{"compound": "Cu₈Zn₂Al", "space_group": "C2/m", "method": "DFT-r2SCAN", "imaginary part of the dielectric constant due to interband transitions at 0.5 eV": 52, "imaginary part of the dielectric constant due to interband transitions at 0.75 eV": 40, "imaginary part of the dielectric constant due to interband transitions at 1 eV": 15, "imaginary part of the dielectric constant due to interband transitions at 1.25 eV": 6.5, "imaginary part of the dielectric constant due to interband transitions at 1.5 eV": 3.6, "imaginary part of the dielectric constant due to interband transitions at 2 eV": 1.8}
{"compound": "CaRu₂Sb₃", "space_group": "Cmcm", "method": "DFT-r2SCAN", "imaginary part of the dielectric constant due to interband transitions at 0.5 eV": 32, "imaginary part of the dielectric constant due to interband transitions at 0.75 eV": 22, "imaginary part of the dielectric constant due to interband transitions at 1 eV": 12, "imaginary part of the dielectric constant due to interband transitions at 1.25 eV": 14, "imaginary part of the dielectric constant due to interband transitions at 1.5 eV": 15, "imaginary part of the dielectric constant due to interband transitions at 2 eV": 17}
{"compound": "MoRh4Pt3", "space_group": "I4/mmm", "method": "DFT-r2SCAN", "imaginary part of the dielectric constant due to interband transitions at 3 eV": 21, "imaginary part of the dielectric constant due to interband transitions at 5 eV": 4.9}
{"compound": "Zr₆NbAl₅", "space_group": "P2/m", "method": "DFT-r2SCAN", "imaginary part of the dielectric constant due to interband transitions at 3 eV": 17, "imaginary part of the dielectric constant due to interband transitions at 5 eV": 9.0}
{"compound": "TiTcBe4", "space_group": "F-43m", "method": "DFT-r2SCAN", "imaginary part of the dielectric constant due to interband transitions at 3 eV": 26, "imaginary part of the dielectric constant due to interband transitions at 5 eV": 6.4}
{"compound": "Y3Ni2Cu4", "space_group": "C2/m", "method": "DFT-r2SCAN", "imaginary part of the dielectric constant due to interband transitions at 0.5 eV": 56, "imaginary part of the dielectric constant due to interband transitions at 0.75 eV": 56, "imaginary part of the dielectric constant due to interband transitions at 1 eV": 39, "imaginary part of the dielectric constant due to interband transitions at 1.25 eV": 23, "imaginary part of the dielectric constant due to interband transitions at 1.5 eV": 22, "imaginary part of the dielectric constant due to interband transitions at 2 eV": 16}
{"compound": "WNi₄Pt₄", "space_group": "I4/mmm", "method": "DFT-r2SCAN", "imaginary part of the dielectric constant due to interband transitions at 3 eV": 17, "imaginary part of the dielectric constant due to interband transitions at 5 eV": 6.1}
{"compound": "Ni2AgGa", "space_group": "P4/mmm", "method": "DFT-r2SCAN", "imaginary part of the dielectric constant due to interband transitions at 3 eV": 12, "imaginary part of the dielectric constant due to interband transitions at 5 eV": 6.5}
{"compound": "Ta₂MnCoIr₂Zn₂", "space_group": "P4̄m2", "method": "DFT-r2SCAN", "imaginary part of the dielectric constant due to interband transitions at 3 eV": 21, "imaginary part of the dielectric constant due to interband transitions at 5 eV": 12}
{"compound": "ScW5Mo6", "space_group": "Immm", "method": "DFT-r2SCAN", "imaginary part of the dielectric constant due to interband transitions at 3 eV": 22, "imaginary part of the dielectric constant due to interband transitions at 5 eV": 20}
{"compound": "YMg₃Cu₈", "space_group": "R3m", "method": "DFT-r2SCAN", "imaginary part of the dielectric constant due to interband transitions at 0.5 eV": 158, "imaginary part of the dielectric constant due to interband transitions at 0.75 eV": 59, "imaginary part of the dielectric constant due to interband transitions at 1 eV": 39, "imaginary part of the dielectric constant due to interband transitions at 1.25 eV": 27, "imaginary part of the dielectric constant due to interband transitions at 1.5 eV": 18, "imaginary part of the dielectric constant due to interband transitions at 2 eV": 11}
{"compound": "LaMg₃Pt₂", "space_group": "Immm", "method": "DFT-r2SCAN", "imaginary part of the dielectric constant due to interband transitions at 3 eV": 9.1, "imaginary part of the dielectric constant due to interband transitions at 5 eV": 5.5}